{"compound": "hafnium molybdenum nitride HfMoN", "space_group": "Pm", "method": "r²SCAN", "ΔEf [eV atom⁻¹]": -0.9}
{"compound": "praseodymium lanthanum aluminum silicide PrLaAl2Si2", "space_group": "Imm2", "method": "PET-OMat-S (machine-learned potential)", "ΔEf [eV atom⁻¹]": -0.7}
{"compound": "Y2InGaO6", "space_group": "P-6m2", "method": "GGA-PBEsol", "ΔEf [eV atom⁻¹]": -2.7}
{"compound": "Ti4FeIr2Ni intermetallic", "space_group": "R-3m", "method": "GGA-PBEsol", "ΔEf [eV atom⁻¹]": -0.6}